Calculated properties

formula	space group	case	method	K_0 [GPa]	experiment
Pd3Au7	C2/m	-	r2SCAN	164	-
Li2CuO2	Immm	-	r2SCAN+U+rVV10	103	-
KPt₂Te₃	R3̄m	-	r2SCAN+rVV10	31	-
BaSr₂GeI₂	C2/m	-	r2SCAN+rVV10	22	-
KMn₅Ge₃	Cmcm	-	r2SCAN	53	-
copper(III) fluoride	Fd3̄m	-	r2SCAN	62	-
Mg5Cd3Hf4O16	C2	-	r2SCAN+rVV10	147	-
Fe2CoSn	Cmcm	-	r2SCAN	119	-
FeSiB	C2/m	-	r2SCAN	213	-
cesium permanganate	Pnma	-	r2SCAN+rVV10	21	-
Ge₅Sb₂Te₅	P3m1	-	r2SCAN	29	-
Sc₉ThN₁₀	Cmmm	-	r2SCAN	198	-
CuHgBe₂InTe₅	P1	-	r2SCAN	50	-
Pa₂Ni₉P	P6̄m2	-	r2SCAN	197	-
TaW2Pt	P4/nmm	-	r2SCAN	280	-
Ti2VN3	Pnma	-	r2SCAN	283	-
Nd₃Si₆N₁₁	P2₁/c	-	r2SCAN	178	-
Hf₁₅N₁₆	P3̄m1	-	r2SCAN+rVV10	264	-
CsBaMnCrN₄	Pbcm	-	r2SCAN	56	-
sodium arsenide	P6₃/mmc	-	r2SCAN+rVV10	26	bulk modulus 24.5 GPa (α)
Y₂PdSe	Cmcm	-	r2SCAN	85	-
Sc₂NiAs	Pmmn	-	r2SCAN	88	-
Ti₂MnFe	Fm3̄m	spin-paired calculation	r2SCAN	200	-
Zr₅Co₄	I4̄3m	-	r2SCAN	123	-